First-principles data

compound, system, theory, remark, result
"SiF2 on fluorinated m-HfO2(-111), surface F density 18.3 × 10¹⁴ cm⁻²", molecularly adsorbed at 0.76 per nm², r²SCAN+rVV10, "the surface is metastable, as it has a lower form; a bond of the surface opens", deformation energy of the surface 0.81 eV; deformation energy of the adsorbate 0.41 eV; interaction energy of the deformed adsorbate and surface -2.19 eV; nonlocal dispersion term of the adsorption energy -0.27 eV; zero-point energy change on adsorption 0.05 eV; highest harmonic wavenumber of the adsorbate 855 cm-1
gaseous Al(SiH3)Cl, name: chloro(silyl)aluminium, ωB97M-V without VV10//ωB97X-D3(BJ), not checked against measurements, mean static electronic polarizability 12.8 Å³